Calculated properties

formula	functional	remark	result
Cmc21 Si2N2O(110) on R3m InGaZnO4(11-20)	r²SCAN+rVV10	-	ideal work of separation 2.13 J m-2; minimum distance across the interface d_min 1.62 Å; potential step due to the interface dipole 1.44 eV
CuZn (110)/quartz-structured SiO2 (0001) stack	r²SCAN+rVV10	this method failed a lab check: a work of adhesion's change between two substrates	ideal work of separation 0.280 J m-2; adhesion work (no more than twice the surface energy of the metal) 0.285 J m-2; wetting angle 145 deg
cubic Ir (100) deposited on NaCl-type LiI (100)	r²SCAN+rVV10	this method failed a lab check: work of separation	ideal work of separation 1.05 J m-2
tetragonal SnF4 (001) deposited on antiferroelectric PbZrO3 (001)	r²SCAN+rVV10	-	ideal work of separation 0.604 J m-2; minimum distance across the interface d_min 2.29 Å; potential step due to the interface dipole 1.95 eV
CoAl (110)/Ta2C (01−11) stack	r²SCAN+rVV10	-	ideal work of separation 3.57 J m-2; adhesion work (no more than twice the surface energy of the metal) 3.57 J m-2; wetting angle 70.4 deg; interfacial distance 2.18 Å
cubic CoSi2 (111) deposited on cubic LaMg (110), fit 4	r²SCAN+rVV10	-	ideal work of separation 2.98 J m-2; minimum distance across the interface d_min 2.50 Å; ΔΦ (CoSi2 relative to LaMg) 1.90 eV
F-43m BN(100) on Cmcm Ca3VN3(100)	r²SCAN+rVV10	-	ideal work of separation 2.50 J m-2; minimum distance across the interface d_min 1.48 Å; potential step due to the interface dipole 3.18 eV
Im-3m Na(110) on I4/mmm NbPd3(101), fit 2	r²SCAN+rVV10	-	ideal work of separation 1.83 J m-2; minimum distance across the interface d_min 2.77 Å; ΔΦ (Na relative to NbPd3) -1.68 eV
ilmenite-type CaSnO3 (10-14) deposited on cubic antiperovskite K3OI (100)	r²SCAN+rVV10	-	ideal work of separation 1.15 J m-2; minimum distance across the interface d_min 2.00 Å; potential step due to the interface dipole 3.04 eV
cubic Fe (100) deposited on tetragonal Mo2B (001)	r²SCAN+rVV10	-	ideal work of separation 5.22 J m-2; minimum distance across the interface d_min 2.42 Å; ΔΦ (Fe relative to Mo2B) -1.02 eV
B3 BeTe (110) deposited on orthorhombic LaInO3 (100)	r²SCAN+rVV10	-	ideal work of separation 1.77 J m-2; minimum distance across the interface d_min 1.48 Å; potential step due to the interface dipole 0.744 eV
tetragonal CdZnTe2 (112) [zincblende (110)] deposited on rhombohedral BaSnF6 (01-12)	r²SCAN+rVV10	-	ideal work of separation 0.289 J m-2; minimum distance across the interface d_min 2.11 Å; potential step due to the interface dipole -0.178 eV